Calculated properties

* HfZrO4 (P21/c): PW91 (remark: doubtful: it includes the strain energy of another functional's geometry) energy relative to the Pc phase 11.22 meV/atom